Calculated properties

CuLiO (1 0 0) in I4/mmm, no. 139, 8.5 Å film by PBE → surface energy 2.23 J/m2
alpha-PbO2-type SnO2 (0 0 1), 7.9 Å film by PBE (remark: doubtful: it includes the strain energy of another functional's geometry) → surface energy 1.34 J/m2
orthorhombic PdGe (0 1 0), 5.3 Å film by PET-MAD-S 1.6 (machine-learned potential) → surface energy 1.16 J/m2
KNi2Se2 in I4/mmm, (100) surface, 7.7 Å film by LDA (remark: doubtful: it includes the strain energy of another functional's geometry) → surface energy 0.53 J/m2